DFT results

| Compound | Symmetry | Case | Functional | Result |
|---|---|---|---|---|
| Ba₈Y₄Cu₁₂O₂₅ | Cmmm | Oᵢ | r2SCAN | O–host binding energy for a single guest atom 1.06 eV; partial atomic volume of a single added O atom 0.5 Å3; change in total magnetic moment of the cell on adding one O atom 0.00 μB; magnitude of the relaxation volume of a single O interstitial 0.5 Å3 |
| TiRu₂OsAl₂ | P3̄m1 | (112̄0) slab | RPBE | ΔE_ads of undissociated N₂ at the RPBE level -0.88 eV |
| Ti₂CrCo₃Sb₃ | Imm2 | - | PBEsol | bulk modulus B_0 151 GPa |
| LaY₂O₃(OH)Se | R3̄m | - | optB86b-vdW | ρ 5.42 g/cm3; energy relative to competing phases 44 meV per atom |